First-principles data

Q: What does DD-PBE0 on HSE06 geometries give for the C–vacancy pair (C_{Ge}–V_{Ge}) in Ge-I (at the measured lattice, charge -2, spin 1, about Cs symmetry, nucleus: Ge with 4 Ge at 2.44 to 2.48 Å, 3.55 Å from the atom with the most spin, mean of 2 alike) (remark: the isotropic part lacks core polarization)?
A: The isotropic ⁷³Ge hyperfine coupling a is -5.89 MHz and the axial ⁷³Ge hyperfine coupling b (A∥ = a + 2b) is -1.27 MHz.

Task: estimate the DD-PBE0 on HSE06 geometries result for substitutional Ag on the Si site in zinc-blende SiGe (an ordered alloy, charge -2, spin 1/2, about C1 symmetry, nucleus: Ge with 3 Si at 2.36 to 2.40 Å and 1 Ag at 2.46 Å, 3.93 Å from the atom with the most spin) (remark: the isotropic part lacks core polarization).
Answer: isotropic ⁷³Ge hyperfine coupling a -29.3 MHz and axial ⁷³Ge hyperfine coupling b (A∥ = a + 2b) -4.63 MHz